At the HSE06 level, KRhSe2 in P-3m1 (remark: doubtful) shows an orientationally averaged effective hole mass (harmonic average) of 1.158 mₑ.

At the r2SCAN level, Mg4SSe2Te in P-4m2 shows an orientationally averaged effective hole mass (harmonic average) of 0.696 mₑ, a VRH shear modulus G of 17.08 GPa, an isotropic Young's modulus in the Voigt–Reuss–Hill (VRH) scheme of 45.91 GPa, an elastic constant C11 of 78.85 GPa and an elastic constant C12 of 28.23 GPa.

According to r2SCAN+D4, BaSrAl3GaO8 in P3 (remark: doubtful) has an orientationally averaged effective hole mass (harmonic average) of 2.351 mₑ.

According to PBEsol, AuInTe2 in I-42m has an orientationally averaged effective hole mass (harmonic average) of 0.374 mₑ, a VRH shear modulus G of 7.15 GPa, an isotropic Young's modulus in the Voigt–Reuss–Hill (VRH) scheme of 19.01 GPa, an elastic constant C11 of 31.64 GPa, an elastic constant C12 of 28.31 GPa and an elastic constant C13 of 6.93 GPa.

According to mBJ, ordered Hg0.5Zn0.5Se in Pmc21 has an orientationally averaged effective hole mass (harmonic average) of 0.333 mₑ.

According to HLE17, Mg2Al2S3Te2 in P-3m1 has an orientationally averaged effective hole mass (harmonic average) of 0.511 mₑ.

At the r2SCAN level, KAsS2 in P-3m1 shows an orientationally averaged effective hole mass (harmonic average) of 0.915 mₑ and a median energy of optical transitions of 3.720 eV.

At the r2SCAN+D3(BJ)-ATM level, Ba2Bi2S5 in C2/m shows an orientationally averaged effective hole mass (harmonic average) of 0.366 mₑ.